Simulation summary

At the LDA level, neutral hydrogen in an interstitial position (H_i) in ST12 Ge (24-site supercell, all Δμ = 0 relative to the elemental phases) (remark: doubtful: it includes the strain energy of another functional's geometry) shows an E_f of 0.47 eV.

According to SevenNet-0+D3(BJ) (machine-learned potential), a neutral aluminum-on-indium antisite (Al_In) in AlIn3N4 (P-43m) (32-site supercell, all Δμ = 0 relative to the elemental phases) has an E_f of -2.56 eV.

According to LAK, a neutral vacant beryllium site (Va_Be) (site 2 of 3) in Be3Cu (C2/m) (Cu-rich limit, 24-atom supercell) (remark: doubtful: it includes the strain energy of another functional's geometry) has an E_f of 0.80 eV.

According to PBE, a neutral N vacancy in TiN (I4/mmm) (under +3% of biaxial strain in the (001) plane, 32-atom cell, Ti-rich) has an E_f of -0.95 eV.

According to LDA, a neutral Se vacancy (site 4 of 4) in Hf3ZrSe8 (P2/m) (24-atom cell, from the pure elements) (remark: doubtful: it includes the strain energy of another functional's geometry) has an E_f of 3.76 eV.

According to PET-OMAD-S (machine-learned potential), neutral boron in an interstitial position (B_i) in InC (Fm-3m) (In-rich limit, 32-atom supercell) has an E_f of -0.52 eV.

At the r²SCAN+D3(BJ)-ATM level, a neutral Se vacancy in Mg2Cd2SeTe3 (Pmmm) (32-atom cell, from the pure elements) (remark: doubtful: it includes the strain energy of another functional's geometry) shows an E_f of 2.80 eV.

At the MS2 level, neutral hydrogen in an interstitial position (H_i) in SnGe4Se2Te3 (Cm) (30-site supercell, all Δμ = 0 relative to the elemental phases) (remark: doubtful: it includes the strain energy of another functional's geometry) shows an E_f of 1.34 eV.

At the PBE+D3(BJ) level, a neutral nitrogen interstitial (N_i) in alpha-NaH2N (Fddd) (32-site supercell, all Δμ = 0 relative to the elemental phases) (remark: doubtful: it includes the strain energy of another functional's geometry) shows an E_f of 1.20 eV.

At the MACE-MPA-0 (machine-learned potential) level, a neutral vacant sulfur site (Va_S) (site 1 of 2) in TaS2 (R-3m) (S-rich limit, 24-atom supercell) (remark: doubtful: it includes the strain energy of another functional's geometry) shows an E_f of 2.84 eV.

According to r²SCAN, a neutral vacant palladium site (Va_Pd) (next to 6 In and 3 Lu) in LuPdIn (P31m) (27-site supercell, all Δμ = 0 relative to the elemental phases) has an E_f of 1.45 eV.

At the PBE+D3(BJ) level, a neutral Ga vacancy (site 1 of 6) in Ga6P2AsSb3 (Pm) (24-atom cell, from the pure elements) (remark: doubtful: it includes the strain energy of another functional's geometry) shows an E_f of 1.45 eV.

At the PBEsol level, a neutral single vacancy (Va_Au) in Au (27-site supercell, all Δμ = 0 relative to the elemental phases) (remark: doubtful: it includes the strain energy of another functional's geometry) shows an E_f of 1.32 eV. Measurements on Au (fcc, Fm-3m) find a vacancy formation energy of 0.94 eV (dilatometry and X-ray lattice expansion).

At the LDA level, a neutral vacant aluminum site (Va_Al) (site 1 of 4) in Al4N3P (Pm) ((001) biaxial strain ε = +1.5% (indexed on the ordered crystal's axes), 32 atoms per cell, elemental reference states) (remark: doubtful: it includes the strain energy of another functional's geometry) shows an E_f of 3.53 eV.

At the PBEsol level, a neutral Si vacancy in LaPt2Si (R-3m) (32-atom cell, from the pure elements) shows an E_f of 2.66 eV.

According to MACE-MPA-0 (machine-learned potential), neutral hydrogen in an interstitial position (H_i) in LuScSi2O7 (C2) (33-site supercell, all Δμ = 0 relative to the elemental phases) has an E_f of 0.40 eV.

According to PBEsol, a neutral S vacancy in CsLuS2 (P63/mmc) (32-atom cell, from the pure elements) has an E_f of 4.74 eV.

According to SevenNet-0 (machine-learned potential), a neutral Ba vacancy in BaFe2Se3 (Cmcm) (24-atom cell, from the pure elements) (remark: doubtful: it relaxed to a cell whose proportions differ from the given one's by over 8%) has an E_f of 3.99 eV.

At the r²SCAN level, a neutral vacant tin site (Va_Sn) in Si3Ge2Sn (P3m1) ((0001) biaxial strain ε = +1% (indexed on the ordered crystal's axes), 24 atoms per cell, elemental reference states) (remark: doubtful: it includes the strain energy of another functional's geometry) shows an E_f of 2.11 eV.

At the rSCAN level, neutral hydrogen in an interstitial position (H_i) in MgO (F-43m) (O-rich limit, 32-atom supercell) (remark: doubtful: it includes the strain energy of another functional's geometry) shows an E_f of 3.01 eV.

At the PET-OMat-S (machine-learned potential) level, a neutral Se vacancy in Hf2S2SeTe (P3m1) (24-atom cell, from the pure elements) (remark: doubtful: it includes the strain energy of another functional's geometry) shows an E_f of 3.37 eV.

At the r²SCAN level, a neutral vacant molybdenum site (Va_Mo) (site 2 of 2) in MoN (P63/mmc) (Mo-rich limit, 32-atom supercell) shows an E_f of 0.04 eV.

At the PET-OMAD-S (machine-learned potential) level, a neutral Cu interstitial in SnGe4SiN8 (Pm) (28-atom cell, from the pure elements) shows an E_f of 1.23 eV.

At the optB88-vdW level, a neutral Se-on-S antisite in HfSSe (P3m1) (27-atom cell, from the pure elements) (remark: doubtful: it includes the strain energy of another functional's geometry) shows an E_f of 0.76 eV.

According to r²SCAN, a neutral vacant lead site (Va_Pb) (site 2 of 2) in MgPb3Se4 (R-3m) (32-site supercell, all Δμ = 0 relative to the elemental phases) has an E_f of 2.34 eV.

At the PBE+D3(BJ) level, a neutral gallium-on-selenium antisite (Ga_Se) (site 1 of 2) in ε-GaSe (Ga-rich limit, 32-atom supercell) shows an E_f of 1.74 eV.

At the PBE level, a neutral bismuth-on-ruthenium antisite (Bi_Ru) in BiRuO3 (R3c) (30-site supercell, all Δμ = 0 relative to the elemental phases) (remark: doubtful: it includes the strain energy of another functional's geometry) shows an E_f of 1.96 eV.

At the PET-OMat-S (machine-learned potential) level, a neutral Ge vacancy (next to 4 Ge) in SnGe2 (P3m1) (24-atom cell, Ge-rich) shows an E_f of 1.52 eV.

According to PET-OMat-S (machine-learned potential), a neutral germanium-on-silicon antisite (Ge_Si) (6-fold site) in GeSi2N4 (R3m) (28-site supercell, all Δμ = 0 relative to the elemental phases) has an E_f of 2.75 eV.

At the PBEsol level, a neutral Se-on-Pb antisite (site 2 of 6) in Pb6SSe3Te2 (Pm) (24-atom cell, from the pure elements) shows an E_f of 1.87 eV.

At the PBE level, a neutral N vacancy in TaMoN2 (P63/mmc) (32-atom cell, from the pure elements) shows an E_f of 2.87 eV.

At the SevenNet-l3i5+D3(BJ) (machine-learned potential) level, a neutral vacant selenium site (Va_Se) (site 3 of 3) in Al4Se3S (P3m1) (32-site supercell, all Δμ = 0 relative to the elemental phases) shows an E_f of 3.05 eV.